Calculated properties

| formula | space group | case | functional | remark | result |
|---|---|---|---|---|---|
| Re monomer on bare TaC(100) | - | - | transition-state theory on rev-vdW-DF2 with r2SCAN+rVV10's prefactor | the same calculation in r2SCAN+rVV10 missed its lab check on barriers; functionals disagree on its spin | Γ_hop per path in the easiest direction at 25 °C 3.2e+07 s⁻¹; Γ_hop per path in the easiest direction at 100 °C 2.4e+08 s⁻¹; Γ_hop per path in the easiest direction at 250 °C 2.3e+09 s⁻¹; Γ_hop per path in the easiest direction at 400 °C 8.3e+09 s⁻¹ |
| ordered Mg0.5Zn0.5Se | P-4m2 | substitutional Pt on the Zn site (PtZn), alloy with ordered site occupancies | r2SCAN+rVV10 | the spin is unsure | no. of unpaired e⁻ (charge +2) 2; no. of unpaired e⁻ (charge 0) 2; no. of unpaired e⁻ (charge -1) 1; no. of unpaired e⁻ (charge -2) 0.0; local magnetic moment on the Pt atom in charge state +2, within its PAW sphere 0.62 Bohr magnetons; local magnetic moment on the Pt atom in charge state 0, within its PAW sphere 0.95 Bohr magnetons |
| TMSDMA on the clean Ru(10-10) surface | - | coverage 1.09 × 10¹⁴ cm⁻², molecular state | rev-vdW-DF2 | at best metastable, as a reacted form is lower in r2SCAN+rVV10 | d_min(N_ads-Ru_surf) 2.31 Å |
| a shorted capacitor of tetragonal (P4mm) BaTiO3 (001) on SrO-ended SrRuO3(001) and under SrO-ended SrVO3(001) | - | 17 cation planes thick, ending in TiO2, cubic perovskite SrRuO3 and cubic perovskite SrVO3 strained to fit the film, abrupt single-domain model, polarized away from the top interface, reached by spontaneous reversal from the opposite polarity | HSE06 band edges on the r2SCAN+rVV10 line-up | this method missed its lab check; sensitive to spin; a band edge is near the Fermi level in r2SCAN+rVV10, so carriers may spill into the film | electron Schottky barrier height with polarization pointing away from the interface 0.94 eV; electron SBH at the interface on the head side of the polarization vector 0.58 eV; hole Schottky barrier height with polarization pointing away from the interface 2.39 eV; hole Schottky barrier height with polarization pointing toward the interface 2.74 eV |
| rock-salt MgO | - | substitutional Hf on the Mg site (HfMg), μ_tot(q = +1) = 1 μB, μ_tot(q = 0) = 2 μB | HSE06 hybrid DFT | from an extrapolated curve; such barriers missed their lab check, and real ones can be far lower | classical electron-capture energy barrier from the crossing of the configuration-coordinate curves, initial charge +1 0.23 eV; Marcus barrier for conduction-band electron capture by the +1 charge state 0.23 eV |
| scission of surface-bound CCHCHCHC into surface-bound CHCHC and CHC on Ir(100) | - | - | r2SCAN+rVV10//rev-vdW-DF2 | the same calculation in rev-vdW-DF2 missed its lab check | Ea from the adsorbed reactant 1.25 eV |
| H-terminated Ge(111) with one H per top-layer Ge atom | - | etch step (*Ge)SiF3 + F(g) → *Ge• + SiF4(g) (F• breaking the last Si-Ge back bond, from the Si side), surface area of 1.25 nm² per cell | rev-vdW-DF2//r2SCAN+rVV10 | r2SCAN+rVV10 missed its lab check on barriers; its electronic state is in doubt; no saddle was found; semilocal DFT tends to lower or remove radicals' barriers | Ea,overall (largest rise from any state to a later one, incl. desorption) 0.15 eV |
| ZrO2 in its bulk form | P21/c | etch reaction ZrO2(s) + 4 Htfac(g) → Zr(tfac)4(g) + 2 H2O(g) (tfac = trifluoroacetylacetonate) | RPBE//r2SCAN+rVV10 | only r2SCAN+rVV10 has a lab check's verdict | overall reaction energy per atom removed 0.19 eV |
| near-interface C dangling bond (three C–Si back bonds) in model 4 of polar-face 4H-SiC/SiO2 after H addition | - | 0.9 Å deep in 4H-SiC, interface 2, C-face (000-1) 4H-SiC/SiO2 | r2SCAN meta-GGA | one site in one model; a lower structure may be missing; the same calculation in HSE06 missed its lab check | binding energy (bound if positive) versus interstitial H at a depth of 7.2 Å in 4H-SiC, Fermi energy at the VBM of 4H-SiC 3.09 eV; energy gained by moving H from an interstitial site 7.2 Å into 4H-SiC to the bound site, EF at the gap centre of 4H-SiC 4.39 eV; binding energy (positive if bound) relative to interstitial H 7.2 Å into the 4H-SiC, Fermi level at the CBM of 4H-SiC 1.98 eV |
| amorphous multicomponent oxide with In, Ga and Zn cations in a mole ratio of 4:2:3 | - | In atom (bonded to 4 O; to 5 O without the defect; 2.38 Å from the defect) at an O vacancy with one H 3.5 Å away (charge -1; as H on metal; the missing O was bonded to 3 In and 1 Zn; the metals nearest to the vacant site are In at 1.9 Å, In at 2.2 Å, In at 2.2 Å, In at 2.4 Å and Zn at 2.9 Å) | r2SCAN meta-GGA | such values missed their lab check, which had only other elements; a learned potential made the glass; it may ionize in a larger cell; metals trap two of the electrons, and in HSE06 such forms are almost never as stable as charge +1 | QCC C_Q for In-115 167 MHz; electric field gradient asymmetry parameter 0.84 |
| amorphous multicomponent oxide with In, Ga and Zn cations in a mole ratio of 4:1:1 | - | nearest metal to an H on metal at an O vacancy holding one H (charge +1) | HSE06 ΔSCF on r2SCAN geometries | not checked against measurements; a learned potential made the glass; some sites include a lasting rearrangement of the glass | 1-standard-deviation spread of the In 3d XPS chemical shift over the 14 sites at which that atom is indium 0.16 eV |
| amorphous-phase Ga2O3 | - | O atom (neighbours Ga at 1.82 Å (which has 4 O), Ga at 1.86 Å (4 O), Ga at 2.13 Å (5 O)), defect-free, quenched sample 6, rearranged to a lower-energy structure, broadened by 1 eV, energy axis aligned to the experimental ZnO peak | LAK with a full core hole on r2SCAN geometries | not checked against measurements; a learned potential made the glass | O K-edge XANES peak height (absolute cross section, peak 1 of 2) 1.00 Mb; O K-edge absorption cross section at the 2nd of 2 peaks 0.72 Mb |
| bare AlN(10-10) surface | - | surface N atom (bonded to 3 Al, and to Ga of the adsorbate; level with the adsorbate-free surface's top heavy atom) beside intact adsorbed GaEt3, adsorbate coverage of 1.08 per nm² | PBEsol ΔSCF on r2SCAN+rVV10 geometries | its lab check passed, but had no case like this; at best metastable, as a reacted form is lower | BE(N 1s) relative to E_vac of the surface prior to adsorption (single-line experimental calibration) 401.28 eV; ΔBE(N 1s) vs. the substrate peak -0.08 eV |
| sapphire (Al2O3) | - | substitutional C on the O site adjacent to substitutional Ca on the Al site (CO–CaAl), charge -1, spin 1, about C1 symmetry, nucleus: Ca with 5 O at 2.07 to 2.34 Å and 1 C at 2.34 Å, part of the defect, 2.34 Å from the atom with the most spin | HSE06 hybrid DFT | - | ⁴³Ca quadrupolar coupling constant CQ -4.82 MHz; asymmetry parameter η 0.13; atomic spin population (Voronoi partitioning) 0.060 electrons; s contribution to the site's PAW-sphere spin magnetisation 0.014 electrons; local p-channel spin population (PAW-sphere projection) 0.010 electrons; d-orbital spin population in the atom's PAW sphere 0.034 electrons |
| the reaction cyclo[CH2CH2CH2CHCH]* → cyclo[CH2CH2CHCHCH]* + H* on Pt(111) | - | - | harmonic transition-state theory on rev-vdW-DF2 | this method missed its lab check on barriers | log10 k_fwd (s⁻¹) at 200 °C 6.6; log10 k_fwd (s⁻¹) at 300 °C 7.8; log10 k_fwd (s⁻¹) at 400 °C 8.6; lg(k_rev/s⁻¹) at 300 °C, site-normalised, unit coverages 5.0; log10 of the reactive sticking coefficient at 300 °C 0.0 |
| C on O's site with added H near the interface of amorphous SiO2 on amorphous InGaZnO4 | - | 2.5 Å into the amorphous InGaZnO4 from interface 2 | HSE06 hybrid DFT | one site in one model; this method missed its lab check | A_iso(C-13) at the site of maximum spin density, q = +4 29.0 MHz |
| H-covered 3C-SiC(001)(2×1) | - | neutral N atom on Si's site, A = 1.52 nm² per surface cell | HSE06-D3(BJ)//r2SCAN+rVV10 | r2SCAN+rVV10 missed its lab check; the dopant has lost some of that site's bonds | segregation energy from layer 9 to the outermost layer with the H at that surface site desorbed as ½ H2, negative if favored -4.04 eV |
| the reaction CCO* → C2* + O* on Rh(211) precovered with 3.7 CHC per nm² | - | 1.07 nm² cell | harmonic transition-state theory on RPBE//rev-vdW-DF2 | the barrier may be too high, as the path starts above the reactants' lowest state; the layer rearranges into a higher form than its reference, and a lower one may exist | log10 k_fwd (s⁻¹) at 200 °C -18.3; log10 k_fwd (s⁻¹) at 300 °C -13.0; log10 k_fwd (s⁻¹) at 400 °C -9.3; lg(k_rev/s⁻¹) at 300 °C, site-normalised, unit coverages 0.3 |
| ZrSi2 | Cmcm | vacancy-assisted Cd migration, on Si's site, paired with a Si vacancy, axes c < a < b | r2SCAN meta-GGA | - | QTAIM (Bader) net atomic charge of Cd at the saddle point -0.17 e; magnetic moment of Cd at the transition state 0 Bohr magnetons; relaxation volume at the saddle point 5.3 Å³; minimum Cd-Si distance at the transition state 2.66 Å; minimum Cd-Zr distance at the transition state 2.90 Å |
| gaseous cyclo[CH2CH2CHCHCHCHCHCH] | - | 10 Pa mixed with 100 Pa of N2 | unimolecular rate theory on PBE0-D3(BJ) | the same calculation in ωB97M-V missed its lab check on main-group rates; faster routes may be missing | upper bound on the total one-step unimolecular decomposition rate constant, as log10(k/s⁻¹), at 100 °C -14.2; upper bound on the total one-step unimolecular decomposition rate constant, as log10(k/s⁻¹), at 200 °C -7.6; upper bound on the total one-step unimolecular decomposition rate constant, as log10(k/s⁻¹), at 300 °C -3.4; upper bound on the total one-step unimolecular decomposition rate constant, as log10(k/s⁻¹), at 400 °C -0.3; conservative (lower-bound) decomposition temperature, total one-step unimolecular rate of 0.01 s⁻¹ 340 °C |
| additional tantalum atom in the amorphous Si2N2O matrix | - | charge state q = 0, lowest-energy site per supercell, averaged over supercells | r2SCAN meta-GGA | this method missed its lab check; a learned potential made the glass; the guest binds to a flaw of the glass in some cells | dNN of Ta 2.00 Å |
| [Ge(C2O4)2(OH)2]2− in water | - | octahedral, singlet, ligand bound by 4 carboxyl O; ligand, in any protonation state: oxalate | ωB97M-V/SMD//B3LYP-D4 with 12 explicit outer waters | - | total IAO charge on the outer water molecules -0.39 e |
| exchange reaction ScH2Br(g) + SiH4(g) → ScH3(g) + SiH3Br(g) | - | - | PBE0-D3(BJ)//ωB97X-D3(BJ) | not checked against measurements | enthalpy change of the reaction at 298 K 148.5 kJ mol⁻¹ |
| an extra Ge atom in silicon-rich hydrogenated amorphous silicon nitride (SiN:H) with 13% H | - | charge 0, mean over cells' lowest sites | PBEsol on r2SCAN geometries | not checked against measurements; the glass is a bond-switching model | E_sol vs. bulk Ge 0.83 eV; insertion energy relative to an isolated Ge atom -3.32 eV |